Simulation summary

AlBr3_ads on molybdenum (111) by optB88-vdW//rev-vdW-DF2 (remark: the same calculation in rev-vdW-DF2 missed its lab check on binding energies; some starts fell apart, so it may be short-lived) → harmonic ΔG_ads at 200 °C, 10 Pa -2.78 eV, harmonic ΔG_ads at 300 °C, 10 Pa -2.52 eV, harmonic ΔG_ads at 400 °C, 10 Pa -2.26 eV